First-principles data

4H-silicon carbide, point defect Rh_i, 4H polytype, charge +2, spin 1/2, about Cs symmetry, nucleus: Si with 4 C at 1.87 to 1.90 Å, 4.02 Å from the atom with the most spin, mean of 2 alike by r2SCAN on HSE06 geometries -> net spin on the atom (in its Voronoi cell) 0.007 electrons
silicon carbodiimide nitride in Aea2, point defect Re_Si by r2SCAN (remark: this charge state isn't settled) -> Bader charge of the Re atom (defect charge -1) 1.52 e
an extra He atom in amorphous Ta2N, in one cell, at the highest saddle of the easiest endless path, with nearby atoms Ta 1.91, Ta 1.95, N 2.13, Ta 2.21 Å away, without zero-point energy by r2SCAN (remark: not checked against measurements; a cell of the glass isn't fully settled; the settled glass's own saddles weren't calculated, which makes the barrier unsure; for H in metallic glasses such barriers are mostly above the measured ones; a learned potential made the glass) -> activation energy of permeation (per atom, from He gas) 4.14 eV, activation energy of diffusion 2.91 eV
β-Si3N4(0001) with 6.0 NH2 and 6.0 NH per nm², reaction N-Zr(NEtMe)3* + NH3 → N-Zr(NH2)(NEtMe)2* + HNEtMe (co-reactant's ligand exchange; following N-H* + Zr(NEtMe)4 → N-Zr(NEtMe)3* + HNEtMe; the grafted Zr is bonded to one NH and one NH2 of the surface), 1.50 nm² cell by r2SCAN+rVV10 (remark: this method missed its lab check on barriers) -> activation barrier (from the adsorbed state) 0.93 eV, transition-state energy (relative to the separated reactants) 0.24 eV, reverse barrier (from the adsorbed products) 0.27 eV